Relaxed structures from a DFT study of one P atom on free-standing pristine monolayer 1H-WS2

They can include metastable forms, forms that only their symmetry keeps from distorting, and reference structures, such as a clean host or a free molecule. Many lattices were held, and may come from another functional. Learned potentials proposed many of the starting structures, and made any amorphous part.

A sheet (1 P, 54 S and 27 W atoms, net moment 1 μB), relaxed in r2SCAN+rVV10:
82
Lattice="14.2861 8.2481 0 -14.2861 8.2481 0 0 0 17" pbc="T T F"
S 1.589 0.917 5.947
S -3.18 3.679 5.933
S 0.001 3.669 5.946
S 6.347 3.665 5.95
S -4.766 6.418 5.949
S -3.177 9.163 5.948
S -0.001 9.162 5.949
S 6.344 9.164 5.949
S 9.51 9.161 5.938
S -4.766 11.91 5.947
S -1.588 11.911 5.947
S 1.588 11.91 5.949
S 7.933 11.914 5.949
S -3.187 14.653 5.935
S 0.01 14.653 5.932
S -1.585 0.919 5.971
S 3.172 3.664 5.953
S -11.114 6.416 5.953
S -7.94 6.415 5.95
S -1.588 6.414 5.952
S 1.587 6.416 5.951
S 4.761 6.414 5.951
S 7.935 6.415 5.95
S -9.524 9.164 5.951
S -6.352 9.164 5.951
S 3.173 9.163 5.951
S 4.76 11.914 5.95
W 0.019 1.847 7.514
W -3.2 1.857 7.491
W -7.939 4.582 7.51
W -4.761 4.584 7.507
W -1.593 4.576 7.509
W 1.583 4.586 7.511
W 4.761 4.582 7.511
W 7.935 4.581 7.509
W -9.525 7.332 7.512
W -6.353 7.331 7.511
W -3.178 7.331 7.509
W -0.001 7.332 7.511
W 3.174 7.331 7.512
W 6.347 7.332 7.51
W 9.527 7.333 7.505
W -11.112 10.076 7.511
W -7.939 10.081 7.511
W -4.763 10.079 7.51
W -1.589 10.079 7.508
W 1.585 10.079 7.51
W 4.759 10.081 7.511
W 7.932 10.078 7.507
W -3.179 12.828 7.505
W 0.001 12.831 7.506
W 3.173 12.828 7.511
W -1.581 15.544 7.486
W 1.578 15.58 7.509
S -3.179 3.663 9.07
S 0 3.672 9.075
S 3.173 3.665 9.07
S 6.349 3.666 9.072
S -7.939 6.413 9.072
S -4.764 6.414 9.069
S -1.59 6.412 9.069
S 1.586 6.417 9.073
S 4.761 6.414 9.072
S 7.94 6.417 9.067
S -12.695 9.163 9.075
S -9.524 9.164 9.073
S -6.35 9.164 9.071
S -3.176 9.163 9.069
S -0.003 9.164 9.071
S 3.173 9.164 9.071
S 6.347 9.164 9.07
S 9.522 9.169 9.066
S 12.686 9.156 9.053
S -4.763 11.913 9.069
S -1.589 11.913 9.066
S 1.584 11.913 9.07
S 4.76 11.914 9.071
S 7.935 11.913 9.068
S -3.17 14.661 9.064
S -0.008 14.663 9.069
S 3.168 14.664 9.07
P -1.513 0.952 11.068

A sheet (1 P, 54 S and 27 W atoms, net moment 3 μB), relaxed in r2SCAN+rVV10:
82
Lattice="14.2861 8.2481 0 -14.2861 8.2481 0 0 0 17" pbc="T T F"
S -1.588 0.916 5.43
S 1.586 0.916 5.429
S -6.352 3.667 5.432
S -3.177 3.667 5.431
S -0.001 3.665 5.431
S 3.175 3.666 5.428
S 6.35 3.666 5.431
S -11.113 6.416 5.431
S -7.938 6.415 5.432
S -4.764 6.415 5.431
S -1.588 6.415 5.431
S 1.586 6.415 5.431
S 4.762 6.415 5.43
S 7.936 6.415 5.432
S 11.111 6.416 5.433
S -9.524 9.164 5.428
S -6.35 9.165 5.43
S -3.176 9.164 5.431
S -0.002 9.163 5.431
S 3.174 9.164 5.429
S 6.349 9.165 5.431
S 9.521 9.165 5.431
S -4.763 11.915 5.432
S -1.589 11.913 5.43
S 1.587 11.913 5.429
S 4.761 11.915 5.432
S -0.001 14.664 5.43
W -3.177 1.833 6.989
W -0.001 1.833 6.991
W 3.175 1.833 6.987
W -7.938 4.583 6.993
W -4.764 4.583 6.992
W -1.589 4.582 6.991
W 1.587 4.582 6.99
W 4.762 4.582 6.99
W 7.936 4.582 6.993
W -12.7 7.333 6.992
W -9.526 7.333 6.991
W -6.351 7.332 6.991
W -3.176 7.331 6.992
W -0.001 7.331 6.992
W 3.174 7.332 6.991
W 6.348 7.332 6.992
W 9.523 7.332 6.992
W 12.698 7.332 6.992
W -7.938 10.081 6.99
W -4.763 10.081 6.992
W -1.588 10.08 6.991
W 1.586 10.081 6.99
W 4.761 10.081 6.991
W 7.935 10.082 6.992
W -3.175 12.831 6.992
W -0.001 12.83 6.988
W 3.173 12.831 6.991
S -1.59 0.918 8.55
S 1.589 0.919 8.549
S 3.175 3.665 8.549
S -9.526 9.166 8.55
S -6.351 3.666 8.553
S -3.176 3.666 8.551
S -0.001 3.666 8.552
S 6.348 3.665 8.552
S -11.113 6.416 8.552
S -7.939 6.417 8.552
S -4.764 6.415 8.552
S -1.589 6.414 8.552
S 1.588 6.414 8.551
S 4.761 6.414 8.551
S 7.935 6.416 8.553
S 11.111 6.415 8.554
S -6.352 9.165 8.552
S -3.176 9.164 8.552
S -0.001 9.164 8.551
S 3.173 9.165 8.551
S 6.347 9.165 8.553
S 9.523 9.165 8.552
S -4.763 11.913 8.553
S -1.588 11.913 8.551
S 1.586 11.913 8.55
S 4.759 11.914 8.553
S -0.001 14.662 8.551
P 0.004 16.489 11.572

A sheet (1 P, 54 S and 27 W atoms, net moment 1 μB), relaxed in r2SCAN+rVV10:
82
Lattice="14.2861 8.2481 0 -14.2861 8.2481 0 0 0 17" pbc="T T F"
S -1.584 0.93 5.985
S 1.582 0.931 5.985
S -6.349 3.665 5.987
S -3.176 3.669 5.988
S -0.001 3.668 5.992
S 3.174 3.669 5.988
S 6.347 3.665 5.986
S -11.088 6.401 5.968
S -7.931 6.413 5.987
S -4.761 6.415 5.989
S -1.587 6.413 5.991
S 1.585 6.413 5.991
S 4.759 6.415 5.988
S 7.929 6.414 5.986
S 11.085 6.402 5.967
S -9.523 9.166 5.984
S -6.349 9.163 5.986
S -3.178 9.159 5.987
S -0.001 9.162 5.99
S 3.176 9.159 5.987
S 6.347 9.163 5.987
S 9.52 9.167 5.984
S -4.765 11.91 5.989
S -1.596 11.905 5.974
S 1.593 11.906 5.975
S 4.763 11.91 5.99
S -0.001 14.665 6.015
W -3.179 1.836 7.544
W 3.177 1.835 7.545
W -7.934 4.58 7.548
W -4.763 4.583 7.549
W 4.761 4.583 7.549
W 7.932 4.58 7.547
W -12.654 7.331 7.539
W -9.523 7.331 7.543
W -6.348 7.331 7.549
W 6.346 7.332 7.548
W 9.521 7.331 7.543
W 12.651 7.33 7.538
W -7.936 10.08 7.546
W -4.763 10.077 7.548
W -1.595 10.081 7.545
W 1.592 10.081 7.545
W 4.761 10.077 7.548
W 7.934 10.08 7.546
W -3.175 12.836 7.544
W -0.003 12.8 7.536
W 3.174 12.836 7.544
W -0.001 1.84 7.554
W -1.589 4.581 7.552
W 1.587 4.581 7.552
W -3.175 7.329 7.551
W -0.001 7.33 7.551
W 3.173 7.33 7.55
S -3.178 3.663 9.11
S -0.001 3.668 9.116
S 3.176 3.664 9.11
S 6.348 3.664 9.108
S -11.103 6.412 9.114
S -7.936 6.415 9.107
S -4.763 6.414 9.111
S -1.588 6.415 9.112
S 1.586 6.415 9.112
S 4.761 6.415 9.11
S 7.934 6.415 9.106
S 11.101 6.412 9.114
S -12.691 9.163 9.108
S -9.523 9.165 9.106
S -6.35 9.164 9.109
S -3.177 9.163 9.11
S -0.001 9.167 9.106
S 3.174 9.163 9.11
S 6.348 9.164 9.109
S 9.521 9.165 9.106
S 12.689 9.162 9.107
S -4.761 11.914 9.105
S -1.588 11.915 9.105
S 1.584 11.915 9.104
S 4.759 11.914 9.106
S 7.936 11.911 9.109
P 0.001 14.72 9.091
S -0.007 14.695 11.033

A sheet (1 P, 54 S and 27 W atoms, net moment 1 μB), relaxed in r2SCAN+rVV10:
82
Lattice="14.2861 8.2481 0 -14.2861 8.2481 0 0 0 17" pbc="T T F"
S 0.005 3.911 6.679
S 1.614 6.525 6.827
S -6.319 3.648 6.931
S -3.164 3.615 6.942
S 3.196 3.682 6.856
S -7.918 6.388 6.918
S -4.752 6.385 6.898
S 4.764 6.439 6.856
S 7.898 6.401 6.886
S -1.604 6.475 6.863
S -9.51 9.134 6.908
S -6.36 9.123 6.88
S -3.183 9.17 6.873
S 0.006 9.218 6.877
S 3.196 9.222 6.879
S 6.372 9.177 6.899
S -7.948 11.889 6.868
S -4.809 11.864 6.875
S -1.59 11.922 6.917
S 1.596 11.949 6.941
S 4.79 11.919 6.926
S -3.306 14.578 6.85
S 3.236 14.62 6.903
S -12.628 9.128 6.959
S 9.553 9.153 6.963
S 12.7 9.154 7.059
S -0.018 14.665 7.059
W 0.143 2.268 8.33
W -1.554 4.646 8.416
W 4.763 4.601 8.415
W 1.611 4.705 8.379
W 6.327 7.331 8.441
W -3.18 7.351 8.44
W 0.01 7.38 8.415
W 3.189 7.382 8.418
W -4.787 10.045 8.438
W -7.929 10.062 8.446
W -1.603 10.08 8.448
W -6.387 12.802 8.438
W 3.224 1.866 8.453
W -7.904 4.567 8.488
W -4.731 4.573 8.484
W -9.491 7.299 8.496
W -6.33 7.309 8.461
W 9.46 7.268 8.487
W 1.602 10.098 8.459
W 4.785 10.083 8.464
W 7.943 10.062 8.489
W -3.256 12.765 8.463
W -0.011 12.79 8.518
W 3.22 12.825 8.512
W -12.479 7.212 8.587
W 11.114 10.059 8.558
W -1.915 15.362 8.569
P -0.124 0.153 9.006
S -6.316 3.652 10.047
S -3.114 3.69 10.039
S 3.175 3.739 9.968
S 6.319 3.656 9.993
S 0.046 3.863 10.019
S -7.885 6.401 10.044
S -4.734 6.417 10.024
S 4.742 6.424 9.987
S 7.854 6.373 10.019
S -1.575 6.466 9.982
S 1.607 6.491 9.974
S -6.353 9.141 10.013
S 6.346 9.142 10.028
S -9.496 9.174 10.023
S -3.188 9.162 10.007
S -0.001 9.177 10.001
S 3.189 9.175 10.012
S -4.835 11.843 10.01
S -1.637 11.869 10.033
S 1.689 1.034 10.11
S 9.485 9.12 10.065
S 1.608 11.886 10.054
S 4.808 11.883 10.05
S -3.403 14.475 10.138
S -10.966 6.344 10.165
S -0.033 14.533 10.159
S 12.469 8.91 10.321

A sheet (1 P, 54 S and 27 W atoms, net moment 1 μB), relaxed in r2SCAN+rVV10:
82
Lattice="14.2861 8.2481 0 -14.2861 8.2481 0 0 0 17" pbc="T T F"
S -12.404 8.994 6.684
S 0.016 3.884 6.916
S 7.864 6.344 6.932
S -7.859 6.37 6.933
S -4.701 6.381 6.943
S 4.734 6.38 6.944
S 1.596 6.508 6.927
S -1.572 6.646 6.862
S 9.332 9.035 6.861
S 12.517 9.041 6.916
S -9.418 9.11 6.934
S -6.298 9.129 6.936
S 6.297 9.121 6.933
S -3.164 9.231 6.935
S 3.176 9.186 6.934
S 0.024 9.262 6.933
S -7.949 11.868 6.935
S -4.781 11.901 6.936
S 1.621 11.946 6.934
S 4.819 11.887 6.933
S 7.997 11.877 6.943
S -1.572 11.954 6.946
S -3.251 14.608 6.927
S 3.275 14.598 6.934
S -3.023 3.578 7.019
S 3.149 3.644 6.964
S 0.005 14.694 6.965
P 0.912 1.306 8.5
W -1.149 2.496 8.5
W -4.691 4.541 8.5
W 4.755 4.537 8.502
W 1.62 4.709 8.502
W -1.524 4.97 8.501
W -12.564 7.293 8.5
W -9.434 7.279 8.499
W -6.286 7.296 8.5
W 6.307 7.29 8.502
W 9.424 7.257 8.502
W -3.152 7.414 8.502
W 3.171 7.363 8.502
W 0.014 7.455 8.503
W 10.807 9.832 8.501
W -11.011 9.982 8.5
W -7.873 10.044 8.501
W 7.876 10.019 8.5
W -4.752 10.089 8.503
W -1.573 10.137 8.504
W 1.611 10.132 8.503
W 4.76 10.067 8.501
W -6.383 12.784 8.503
W -3.204 12.817 8.504
W 3.238 12.792 8.5
W 6.412 12.792 8.499
W 0.035 12.857 8.503
W -1.682 15.487 8.502
S -3.024 3.579 9.981
S 3.149 3.642 10.039
S 0.006 14.696 10.039
S -6.289 3.63 10.056
S 0.015 3.883 10.086
S 7.864 6.345 10.073
S -7.86 6.369 10.065
S -4.702 6.38 10.057
S 4.734 6.38 10.06
S 1.596 6.507 10.078
S -1.573 6.645 10.141
S 9.332 9.037 10.14
S 12.517 9.042 10.086
S -9.419 9.108 10.066
S -6.3 9.127 10.068
S 6.297 9.123 10.069
S -3.165 9.23 10.071
S 3.177 9.186 10.07
S 0.025 9.261 10.074
S -7.95 11.866 10.07
S -4.781 11.901 10.072
S 1.622 11.947 10.069
S 4.82 11.888 10.066
S -1.571 11.955 10.061
S -3.251 14.609 10.078
S 3.276 14.599 10.065
S -12.404 8.993 10.316

A sheet (1 P, 54 S and 27 W atoms, net moment 1 μB), relaxed in r2SCAN+rVV10:
82
Lattice="14.2861 8.2481 0 -14.2861 8.2481 0 0 0 17" pbc="T T F"
S -6.328 3.652 6.424
S -11.104 6.411 6.424
S -7.915 6.414 6.396
S -4.732 6.416 6.428
S 4.785 6.4 6.444
S 0.004 9.13 6.438
S 3.181 9.127 6.416
S 6.365 9.137 6.432
S -9.495 9.167 6.412
S -6.314 9.18 6.415
S -3.151 9.154 6.441
S -7.904 11.93 6.44
S 1.6 11.887 6.412
S 4.774 11.895 6.397
S 3.174 3.667 6.46
S -1.569 6.354 6.493
S 1.588 6.373 6.466
S 7.999 6.431 6.497
S -12.7 9.156 6.503
S -4.726 11.936 6.466
S -1.59 11.915 6.458
S 0.007 14.669 6.502
S -3.148 3.615 6.566
S -0.008 3.604 6.562
S 11.159 6.454 6.564
S 9.582 9.167 6.568
S -1.609 0.93 6.755
W -7.932 4.579 7.961
W -4.784 4.612 8.011
W 4.785 4.573 8.006
W -12.649 7.303 8.039
W -9.493 7.322 7.965
W -6.336 7.341 7.967
W -3.159 7.33 8.011
W 0.017 7.315 8.023
W 3.189 7.311 8.001
W 6.36 7.32 8.016
W -11.053 10.07 8
W -7.904 10.08 7.978
W -4.737 10.08 7.999
W -1.568 10.066 8.003
W 1.604 10.054 7.978
W 4.762 10.065 7.969
W 7.902 10.086 8.015
W -6.326 12.825 8.026
W 0.039 12.785 7.998
W 3.199 12.808 7.965
W -1.578 4.566 8.113
W 1.603 4.563 8.056
W 9.544 7.332 8.116
W -3.151 12.827 8.056
W 0.09 1.778 8.166
W -1.493 15.529 8.166
W -3.253 1.88 8.256
S -11.04 6.374 9.549
S -7.918 6.41 9.522
S -9.464 9.142 9.541
S -6.332 9.159 9.541
S 3.188 9.153 9.542
S 1.636 11.873 9.54
S 4.776 11.901 9.523
S 3.222 3.649 9.581
S -6.389 3.69 9.556
S -1.574 6.445 9.607
S 1.613 6.415 9.587
S 4.772 6.402 9.569
S 7.918 6.389 9.611
S -4.779 6.454 9.556
S -12.516 9.124 9.629
S -3.158 9.163 9.565
S 0.026 9.159 9.561
S 6.308 9.162 9.559
S -7.918 11.894 9.564
S -4.748 11.89 9.588
S -1.549 11.88 9.579
S 0.128 14.525 9.628
S 0.04 3.659 9.666
S -3.262 3.829 9.654
S 9.343 9.161 9.657
S -3.147 14.632 9.668
P 13.521 8.686 10.204
S -2.449 1.423 10.604

A sheet (1 P, 54 S and 27 W atoms, net moment 1 μB), relaxed in r2SCAN+rVV10:
82
Lattice="14.2861 8.2481 0 -14.2861 8.2481 0 0 0 17" pbc="T T F"
S -3.189 3.67 6.403
S -7.964 6.427 6.427
S -4.773 6.431 6.388
S -1.588 6.439 6.414
S 7.926 6.409 6.437
S 3.147 9.143 6.438
S 6.32 9.138 6.41
S 9.498 9.147 6.412
S -6.353 9.181 6.415
S -3.169 9.196 6.411
S -0.004 9.17 6.439
S -4.761 11.941 6.437
S 4.742 11.903 6.415
S 7.913 11.91 6.387
S 0.002 3.659 6.526
S 6.316 3.677 6.466
S -11.143 6.439 6.525
S 1.58 6.369 6.49
S 4.731 6.379 6.467
S 11.143 6.436 6.487
S -9.564 9.175 6.525
S 12.699 9.159 6.524
S 1.557 11.931 6.467
S -1.575 11.951 6.469
S 3.143 3.602 6.575
S 0.037 14.716 6.576
S 1.543 0.937 6.788
W -4.789 4.593 7.946
W -1.637 4.629 7.986
W 7.93 4.586 8.005
W -9.498 7.313 8.05
W -6.346 7.334 7.964
W -0.017 7.342 8.005
W 3.162 7.328 8.023
W 6.333 7.323 7.995
W 9.502 7.333 8.002
W -3.19 7.353 7.959
W -7.903 10.083 8.011
W -4.758 10.093 7.976
W -1.591 10.092 7.997
W 1.577 10.078 8.007
W 4.75 10.065 7.977
W 7.905 10.077 7.957
W 11.041 10.094 7.984
W -3.182 12.836 8.022
W 3.186 12.794 8.012
W 6.345 12.82 7.964
W 1.566 4.577 8.106
W 4.748 4.576 8.065
W 12.687 7.345 8.104
W -0.006 12.84 8.066
W -0.15 1.912 8.189
W -11.043 10.051 8.206
W 1.645 15.529 8.207
S -3.242 3.698 9.531
S -4.769 6.418 9.514
S -1.634 6.457 9.546
S -6.308 9.152 9.543
S -3.186 9.168 9.538
S 6.337 9.165 9.536
S 9.459 9.177 9.543
S 4.79 11.878 9.543
S 7.926 11.911 9.514
S -0.116 3.817 9.64
S -7.886 6.382 9.552
S 4.76 6.434 9.588
S 7.92 6.419 9.562
S 11.06 6.405 9.599
S 1.567 6.457 9.602
S -9.349 9.136 9.636
S -0.015 9.17 9.564
S 3.173 9.171 9.562
S 12.501 9.181 9.638
S -7.913 11.914 9.587
S -4.773 11.906 9.561
S -1.609 11.9 9.588
S 1.596 11.888 9.588
S 3.284 14.521 9.636
S 3.181 3.692 9.683
S -0.024 14.64 9.683
S -12.027 8.774 10.117
P 0.548 1.5 10.613
